Computed values

At the r2SCAN+rVV10 level, Fm-3m Ag(111) on I-42d SiO2(101) (remark: this method failed a lab check: work of separation) shows a W_sep of 0.45 J/m². According to r2SCAN+rVV10 with HSE06 band edges, LaMg3(100) (Fm-3m)/BiVO4(010) (C2/c) (remark: this method failed a lab check: a barrier's change between two metals on one substrate) has a Schottky barrier to the conduction band of -0.03 eV. At the r2SCAN + SOC level, Sr2FeO3I (P4/nmm) shows a Fe orbital magnetic moment (spin quantization axis along c) of 0.017 Bohr magnetons and an orbital magnetic moment of iron with spins along [110] of 0.018 Bohr magnetons. According to r2SCAN+U, KPbFeOF6 (P21/m) has a largest sphere-integrated spin magnetic moment of 4.03 Bohr magnetons.